Simulation summary

crystal  case  functional  remark  log10 of the gas pressure in bar (25 °C)  log10 of the gas pressure in bar (100 °C)  log10 of the gas pressure in bar (400 °C)
an extra H atom in amorphous Ti35Al15N50  mean over cells, most stable site half filled in equilibrium with ideal H2 gas  DFT-r2SCAN  not checked against measurements; a learned potential made the glass  -14.7  -10.4  -2.6
additional H atom in a-MoN  for 50% equilibrium filling of the most stable site under ideal H2 gas, averaged over the simulated samples  DFT-r2SCAN  not checked against measurements; a learned potential made the glass  -1.6  0.1  3.1
an extra F atom in amorphous MoN  mean over cells, most stable site half filled in equilibrium with ideal F2 gas  DFT-r2SCAN  not checked against measurements; a most stable site has a host atom moved to another place, and a lower one may have been missed; a learned potential made the glass  -103.9  -81.3  -41.3
an extra Cl atom in amorphous Ta4N5  mean over cells, most stable site half filled in equilibrium with ideal Cl2 gas  PBEsol on rescaled r²SCAN geometries  not checked against measurements; a most stable site has a host atom moved to another place, and a lower one may have been missed; the glass itself settled at a site, which makes this unsure; a learned potential made the glass  -13.9  -9.2  -0.9